Q: What does r2SCAN+rVV10 give for monoclinic InAsTe3 in No. 11 (evaluated at temperature T = 300 K)?
A: The median heat-carrier speed in the most thermally conductive direction is 1.2 km/s and the median τ_ph (heat carriers, highest-κ direction) is 6.9 ps.

Task: estimate the DFT-r2SCAN result for TlBS3 in P21/c (at 300 K).
Answer: median group velocity v_g of the heat carriers in the most thermally resistive direction 0.88 km/s and median lifetime of heat-carrying phonons along the direction of lowest thermal conductivity 4.3 ps

Q: What does DFT-r2SCAN give for monoclinic ScSe2 in No. 12 (evaluated at temperature T = 300 K)?
A: The median group velocity v_g of the heat carriers in the most thermally resistive direction is 1.5 km/s and the median lifetime of heat-carrying phonons along the direction of lowest thermal conductivity is 35 ps.

Q: What does r2SCAN+U give for trigonal SrMnSeO6 in No. 149 (evaluated at temperature T = 300 K)?
A: The median group velocity v_g of the heat carriers in the most thermally resistive direction is 2.2 km/s and the median lifetime of heat-carrying phonons along the direction of lowest thermal conductivity is 14 ps.

Q: What does DFT-r2SCAN give for layered lithium niobite (evaluated at temperature T = 600 K)?
A: The median group velocity v_g of the heat carriers in the most thermally resistive direction is 3.2 km/s and the median lifetime of heat-carrying phonons along the direction of lowest thermal conductivity is 3.1 ps.

Task: estimate the r2SCAN+rVV10 result for tetragonal NaAlTe2 in No. 140 (evaluated at temperature T = 300 K).
Answer: median heat-carrier speed in the most thermally conductive direction 1.7 km/s and median τ_ph (heat carriers, highest-κ direction) 3.2 ps

Q: What does DFT-r2SCAN give for monoclinic YWN3 in No. 11 (evaluated at temperature T = 300 K)?
A: The median group velocity v_g of the heat carriers in the most thermally resistive direction is 2.1 km/s and the median lifetime of heat-carrying phonons along the direction of lowest thermal conductivity is 15 ps.

Q: What does r2SCAN+U+rVV10 give for CdCl2-type nickel dichloride (evaluated at temperature T = 300 K)?
A: The median group velocity v_g of the heat carriers in the most thermally resistive direction is 1.6 km/s and the median lifetime of heat-carrying phonons along the direction of lowest thermal conductivity is 23 ps.